Computed values

[LDA] Zn2CdSe3 (space group Cc, #9): calculated band gap = 0.70 eV
[rMS-RPBEl] SrCO3 (space group Imm2): energy of formation = -2.14 eV per atom [measured: SrCO3 (Pnma): formation enthalpy = -1220.1 kJ/mol, or -2.5291 eV/atom (298 K)]
[PBEsol] monoclinic Ga2O3, -1.5% biaxial strain parallel to (001): energy relative to the unstrained cell = 5.113 meV/atom, mean in-plane stress, positive in tension = -4.787 GPa
[BLYP] Li3PTeSe3 (space group Cm), -0.75% biaxial strain in the (100) plane: calculated band gap = 1.39 eV